formula	space group	theory	remark	heat of formation [eV/atom]
ordered Sn0.5Si0.5O2	P2221	HSE06	-	-2.1
Li3AgGe2O6	P21	LDA	doubtful: it includes the strain energy of another functional's geometry	-1.9
LaSi6Y2	P6/mmm	PBEsol	-	-0.6
Al4Pt5W	P4/mmm	SevenNet-l3i5 (machine-learned potential)	-	-0.8
Mo2PtW	Ama2	LAK	doubtful: it includes the strain energy of another functional's geometry	0.0
Pb3S2Te2Zn	R3m	PBEsol	-	-0.3
Al3Co4In3Mn2	I4/mmm	PBEsol	-	-0.1
ordered Cd0.8Zn0.2S	R3m	TM	doubtful: it includes the strain energy of another functional's geometry	-0.6
Al2GaPSb2	Imm2	PBEsol	-	-0.2
BaCa2P2	P-3m1	PBEsol	-	-1.1
Cd4SSeTe2	P3m1	rSCAN	doubtful: it includes the strain energy of another functional's geometry	-0.6
LaRbSeTe	R3m	HSE06	-	-1.9
Al3InS4Se2	Cm	LDA	-	-0.9
Mn2AlSi2	P-3m1	r2SCAN	not the ground state	-0.1
AuCuMg6Zn4	Imm2	LAK	doubtful: it includes the strain energy of another functional's geometry	-0.1
ordered CdS0.5Se0.5	P-4m2	SCAN	doubtful: it includes the strain energy of another functional's geometry	-0.7
lithium gallium disulfide (LiGaS2)	I-42d	mBEEF	-	-1.2
TiNbWAl	P4mm	PET-MAD-S 1.6 (machine-learned potential)	-	-0.2
IrRh3	P4/mmm	LDA	doubtful: it includes the strain energy of another functional's geometry	0.0
Al4Co3Ru	P4/mmm	PBEsol	-	-0.6
Ta2In	I4/mmm	PET-OMat-S (machine-learned potential)	-	0.1
BaCu2Mg2	I4/mmm	optB88-vdW	-	-0.1
Ga5InP7Sc	R3m	PBEsol	-	-0.4
CoGaNi2	P4/mmm	LAK	doubtful: it includes the strain energy of another functional's geometry	-0.1